We ran LAK on r²SCAN geometries on an O atom (bonded to 3 In and 1 Ga at 1.82 to 2.47 Å) in a-InGaO (In:Ga = 2:1) (pristine structure from quench run 7) (remark: such values missed their lab check; a learned potential made the glass) and found that its quadrupole coupling C_Q of ¹⁷O is -3.32 MHz. We ran LAK on r²SCAN geometries on an O atom (bonded to 1 In, 1 Ga and 2 Zn; 2.93 Å from the defect) at an O vacancy with one H 2.5 Å away (charge -1; as H on metal; the missing O was bonded to 2 Ga and 1 Zn; the metals nearest to the vacant site are Ga at 1.4 Å, Zn at 1.6 Å, Ga at 2.9 Å, Ga at 3.4 Å and Zn at 3.4 Å) in amorphous InGaZnO_x (In/Ga/Zn molar ratio 2/3/1) (remark: such values missed their lab check; a learned potential made the glass; metals trap two of the electrons, and in HSE06 such forms are almost never as stable as charge +1) and found that its quadrupole coupling C_Q of ¹⁷O is 1.79 MHz. When an O atom (bonded to 3 In and 1 Zn; 3.56 Å from the defect) at an O vacancy with one H 3.6 Å away (charge -1; as H on metal; the missing O was bonded to 2 In, 1 Ga and 1 Zn; the metals nearest to the vacant site are Zn at 1.8 Å, In at 1.8 Å, Zn at 2.5 Å, In at 2.7 Å and In at 3.5 Å) in amorphous In-Ga-Zn oxide (In:Ga:Zn = 4:1:1) is calculated with LAK on r²SCAN geometries (remark: such values missed their lab check; a learned potential made the glass; it may ionize in a larger cell; metals trap two of the electrons, and in HSE06 such forms are almost never as stable as charge +1), the quadrupole coupling C_Q of ¹⁷O is 2.76 MHz. When an O atom (bonded to 1 In and 2 Ga; 3.24 Å from the defect) at interstitial H (charge -1; as H on metal; nearest metals Ga at 1.8 Å, In at 2.0 Å, In at 2.7 Å, Ga at 3.2 Å and In at 3.4 Å) in a-InGaO (In:Ga = 1:2) is calculated with HSE06 on r²SCAN geometries (remark: such values missed their lab check; a learned potential made the glass; usually not the lowest form at this charge), the quadrupole coupling C_Q of ¹⁷O is -5.38 MHz. We ran HSE06 on r²SCAN geometries on an O atom (bonded to 4 In; 3.62 Å from the defect) at interstitial H (charge -1; as a hydroxyl; nearest metals In at 2.6 Å, In at 2.7 Å, In at 2.8 Å, In at 2.8 Å and In at 2.9 Å) in non-crystalline In2O3 (remark: such values missed their lab check; a learned potential made the glass; metals trap two of the electrons, and in HSE06 such forms are almost never as stable as charge +1; includes a lasting rearrangement of the glass) and found that its quadrupole coupling C_Q of ¹⁷O is -1.95 MHz. We ran HSE06 on r²SCAN geometries on an O atom (bonded to 2 In and 2 Zn; 2.77 Å from the defect) at interstitial H (charge +1; as a hydroxyl; nearest metals Ga at 2.6 Å, In at 2.7 Å, In at 2.8 Å, In at 2.9 Å and Zn at 3.3 Å) in amorphous InGaZnO_x (In/Ga/Zn molar ratio 5/1/6) (remark: such values missed their lab check; a learned potential made the glass) and found that its quadrupole coupling C_Q of ¹⁷O is 5.95 MHz. When an O atom (bonded to 2 Ga and 1 Zn at 1.85 to 1.99 Å) in a-GaZnO (Ga:Zn = 5:1) (pristine structure from quench run 6) is calculated with r²SCAN with semicore states (remark: such values missed their lab check; a learned potential made the glass), the quadrupole coupling C_Q of ¹⁷O is 5.02 MHz. When an O atom (bonded to 2 Ga and 1 Zn at 1.83 to 1.94 Å) (the lower in coupling of 2 such) in a-GaZnO (Ga:Zn = 2:1) (pristine structure from quench run 3) is calculated with LAK on r²SCAN geometries (remark: such values missed their lab check; a learned potential made the glass), the quadrupole coupling C_Q of ¹⁷O is 4.99 MHz. We ran LAK on r²SCAN geometries on an O atom (bonded to 2 In and 1 Ga; 2.88 Å from the defect) at an O vacancy (charge 0; the missing O was bonded to 1 In and 2 Ga; nearest metals Ga at 1.4 Å, In at 1.9 Å, Ga at 2.2 Å, In at 3.6 Å and Ga at 3.7 Å) in a-InGaO (In:Ga = 1:1) (remark: such values missed their lab check; a learned potential made the glass) and found that its quadrupole coupling C_Q of ¹⁷O is 5.23 MHz. When an O atom (bonded to 1 In and 2 Ga; 3.97 Å from the defect) at interstitial H (charge -1; as H on metal; nearest metals Ga at 1.7 Å, In at 1.8 Å, Ga at 2.3 Å, In at 2.8 Å and Ga at 3.6 Å) in a-InGaO (In:Ga = 1:5) is calculated with r²SCAN (remark: such values missed their lab check; a learned potential made the glass; usually not the lowest form at this charge), the quadrupole coupling C_Q of ¹⁷O is 5.78 MHz and the field-gradient asymmetry η is 0.24. When an O atom (bonded to 3 In and 1 Zn at 1.97 to 2.26 Å) in amorphous InGaZnO_x (In/Ga/Zn molar ratio 3/1/1) (pristine structure from quench run 5) is calculated with LAK on r²SCAN geometries (remark: such values missed their lab check; a learned potential made the glass; the sign means little, as η is near 1), the quadrupole coupling C_Q of ¹⁷O is -1.37 MHz. We ran LAK on r²SCAN geometries on an O atom (bonded to 1 In and 2 Ga; 3.23 Å from the defect) at an O vacancy (charge +2; the missing O was bonded to 2 Ga and 1 Zn; nearest metals Ga at 2.2 Å, Zn at 2.5 Å, Ga at 2.9 Å, Ga at 3.0 Å and Ga at 3.2 Å) in amorphous In-Ga-Zn oxide (In:Ga:Zn = 1:4:1) (remark: such values missed their lab check; a learned potential made the glass; includes a lasting rearrangement of the glass; the sign means little, as η is near 1) and found that its quadrupole coupling C_Q of ¹⁷O is -3.21 MHz. When an O atom (bonded to 3 Ga at 1.83 to 2.01 Å) (the higher in coupling of 2 such) in amorphous Ga2O3 (defect-free, quenched sample 8) is calculated with r²SCAN with semicore states (remark: such values missed their lab check; a learned potential made the glass), the quadrupole coupling C_Q of ¹⁷O is 5.06 MHz. When an O atom (bonded to 2 Ga and 2 Zn at 1.86 to 2.28 Å) in a-GaZnO (Ga:Zn = 1:1) (pristine structure from quench run 5) is calculated with r²SCAN with semicore states (remark: such values missed their lab check; a learned potential made the glass; the sign means little, as η is near 1), the quadrupole coupling C_Q of ¹⁷O is 3.59 MHz. We ran HSE06 on r²SCAN geometries on an O atom (bonded to 4 Zn; to 5 Zn without the defect; 3.67 Å from the defect) at interstitial H (charge +1; as a hydroxyl; nearest metals Zn at 2.5 Å, Zn at 2.5 Å, Zn at 2.5 Å, Zn at 2.8 Å and Zn at 2.8 Å) in a-GaZnO (Ga:Zn = 1:2) (remark: such values missed their lab check; a learned potential made the glass) and found that its quadrupole coupling C_Q of ¹⁷O is 2.84 MHz. When an O atom (bonded to 4 In; 2.50 Å from the defect) at an O vacancy (charge +2; the missing O was bonded to 4 In; nearest metals In at 2.0 Å, In at 2.5 Å, In at 2.9 Å, In at 3.0 Å and Zn at 3.2 Å) in a-InZnO (In:Zn = 5:1) is calculated with HSE06 on r²SCAN geometries (remark: such values missed their lab check; a learned potential made the glass; includes a lasting rearrangement of the glass), the quadrupole coupling C_Q of ¹⁷O is 1.72 MHz. We ran LAK on r²SCAN geometries on an O atom (bonded to 4 In at 2.17 to 2.41 Å) in a-InZnO (In:Zn = 2:1) (pristine structure from quench run 8) (remark: such values missed their lab check; a learned potential made the glass; the sign means little, as η is near 1) and found that its quadrupole coupling C_Q of ¹⁷O is 1.91 MHz. We ran LAK on r²SCAN geometries on an O atom (bonded to 2 In and 2 Ga; 3.64 Å from the defect) at interstitial H (charge +1; as a hydroxyl; nearest metals Ga at 2.3 Å, In at 2.6 Å, Ga at 2.8 Å, Ga at 2.8 Å and Ga at 2.9 Å) in amorphous In-Ga-Zn oxide (In:Ga:Zn = 1:2:1) (remark: such values missed their lab check; a learned potential made the glass) and found that its quadrupole coupling C_Q of ¹⁷O is 1.80 MHz. We ran LAK on r²SCAN geometries on an O atom (bonded to 3 In and 1 Zn; 2.78 Å from the defect) at an O vacancy (charge +2; the missing O was bonded to 5 Zn; nearest metals Zn at 2.0 Å, Zn at 2.1 Å, Zn at 2.1 Å, Zn at 2.5 Å and Zn at 2.5 Å) in a-InZnO (In:Zn = 1:2) (remark: such values missed their lab check; a learned potential made the glass; includes a lasting rearrangement of the glass; the sign means little, as η is near 1) and found that its quadrupole coupling C_Q of ¹⁷O is 2.23 MHz. When an O atom (bonded to 2 In and 1 Zn at 1.84 to 2.12 Å) in amorphous InGaZnO_x (In/Ga/Zn molar ratio 5/1/3) (pristine structure from quench run 6) is calculated with LAK on r²SCAN geometries (remark: such values missed their lab check; a learned potential made the glass), the quadrupole coupling C_Q of ¹⁷O is 4.74 MHz. We ran LAK on r²SCAN geometries on an O atom (bonded to 1 Ga and 3 Zn; 3.81 Å from the defect) at interstitial H (charge +1; as a hydroxyl; nearest metals In at 2.5 Å, Zn at 2.5 Å, Zn at 2.5 Å, Ga at 2.8 Å and Zn at 3.1 Å) in non-crystalline InGaZnO4 (remark: such values missed their lab check; a learned potential made the glass) and found that its quadrupole coupling C_Q of ¹⁷O is -1.29 MHz. When an O atom (bonded to 2 In and 1 Ga; 2.94 Å from the defect) at an O vacancy (charge +2; the missing O was bonded to 1 In and 3 Zn; nearest metals Zn at 1.9 Å, Zn at 2.1 Å, In at 2.5 Å, Zn at 2.6 Å and Zn at 3.1 Å) in amorphous In-Ga-Zn oxide (In:Ga:Zn = 2:1:3) is calculated with HSE06 on r²SCAN geometries (remark: such values missed their lab check; a learned potential made the glass), the quadrupole coupling C_Q of ¹⁷O is 5.61 MHz. We ran LAK on r²SCAN geometries on an O atom (bonded to 1 In, 1 Ga and 2 Zn; to 1 In, 1 Ga and 1 Zn without the defect; 2.94 Å from the defect) at an O vacancy with one H 2.2 Å away (charge -1; as H on metal; the missing O was bonded to 2 In and 2 Ga; the metals nearest to the vacant site are In at 1.5 Å, Zn at 1.7 Å, In at 2.3 Å, Ga at 2.8 Å and Ga at 3.7 Å) in amorphous InGaZnO_x (In/Ga/Zn molar ratio 4/2/3) (remark: such values missed their lab check; a learned potential made the glass; metals trap two of the electrons, and in HSE06 such forms are almost never as stable as charge +1) and found that its quadrupole coupling C_Q of ¹⁷O is 3.10 MHz. We ran LAK on r²SCAN geometries on an O atom (bonded to 4 Zn; 3.80 Å from the defect) at interstitial H (charge +1; as a hydroxyl; nearest metals Zn at 2.4 Å, Zn at 2.4 Å, Zn at 2.5 Å, Zn at 2.6 Å and Zn at 2.8 Å) in a-GaZnO (Ga:Zn = 1:5) (remark: such values missed their lab check; a learned potential made the glass; includes a lasting rearrangement of the glass) and found that its quadrupole coupling C_Q of ¹⁷O is 2.03 MHz.